At the r2SCAN on r2SCAN+rVV10 geometries level, an N atom (in a molecule with no bond to the surface; bonded to H and 2 C; accepting an H bond from O) of intact adsorbed HNMe2 on (101)-oriented α-cristobalite SiO2 with a single-silanol surface concentration of 4.9 × 10¹⁴ cm⁻² (coverage 0.61 per nm²) shows an atoms-in-molecules (AIM) charge on N in the ground state of -1.16 e, a final-state partial charge on N from Bader analysis, including the charge of the core hole of -1.17 e and a ΔN_Bader of the adsorbate (core-hole state minus ground state, overestimates charge transfer) of 0.14.
At the DFT (r2SCAN) level, an O atom (bonded to 2 In, 1 Ga and 1 Zn; 3.69 Å from the defect) at an O vacancy (charge +2; the missing O was bonded to 1 In, 1 Ga and 2 Zn; nearest metals Ga at 2.4 Å, In at 2.5 Å, Zn at 2.5 Å, Zn at 2.8 Å and Ga at 3.2 Å) in low-density a-InGaZnO4 (ρ = 5.53 g/cm³) (remark: not checked against measurements; a learned potential made the glass; without the cell's charged background, about 0.2 eV higher per unit of positive charge; with the core hole its sign may differ) shows an O 1s binding energy shift without final-state effects, relative to the O average in the defect-free film of 0.63 eV and an O 1s binding energy shift without final-state effects, relative to the same atom in the absence of the defect of 0.20 eV.
According to PBEsol ΔSCF on r2SCAN+rVV10 geometries, a C atom (bonded to O, and to Si of the surface) of intact adsorbed CO on clean Si(100)-p(2×2) with buckled dimers (coverage 0.85 per nm²) (remark: not checked against measurements; less sure, as electrons probably drifted into a level that the hole pulls down) has a ΔEB(C 1s) relative to O-bonded C in CO gas of -4.74 eV.
According to B2GP-PLYP-D3(BJ)//ωB97X-D3(BJ), gaseous V(O)Me2⁻ (triplet, anion of: dimethyloxovanadium) (remark: the singlet is spin-contaminated, so the true gap is probably about twice this) has a ΔE(triplet → singlet) excluding zero-point energy of 0.35 eV.
According to r2SCAN+rVV10 on rev-vdW-DF2 geometries, an ordered monolayer of the thiol C11H25NS (R-SH → RS* + ½ H2, R = 11-aminoundecyl) on pristine Ru(0001) (4.54 molecules per nm², 2 per cell) (remark: not checked against measurements) has an average reaction energy per adsorbate (uncoated surface and gas as reference, negative = favourable) of -3.30 eV and a surface work function prior to functionalisation of 5.16 eV.
According to r2SCAN with HSE06 band edges, Rh on Hf's site in monoclinic HfO2 in P21/c has a 0–0 transition energy for electron capture starting from charge state 0 of 3.74 eV, a relaxation energy for electron capture in charge state 0 of 0.80 eV, a mean phonon energy Eph for capture of an electron by the 0 charge state of 65 meV, a lower bound on the HR factor for electron capture at charge 0 of 12.3, a classical barrier for nonradiative electron capture in the 0 charge state of 2.68 eV and a FWHM at room temperature of the luminescence from electron capture by a centre of charge 0 of 0.58 eV.